We ran r2SCAN on the V_{Rb}[0] defect in RbLaO₂ (space group R3̄m) (Rb-rich) and found that its formation energy is 3.33 eV.

When the Tb_{Ba} defect in barium tetragermanate-type BaSi₄O₉ (space group P321) is calculated with HSE06 (remark: 4f levels left out), the transition level above valence band (+1/0) is 4.69 eV and the transition level below conduction band (+1/0) is 1.76 eV.